MACE-MPA-0 (machine-learned potential) gives SbInO3 (Cm, no. 8) a lowest zone-center optical phonon frequency (negative if imaginary) of 112.3 1/cm.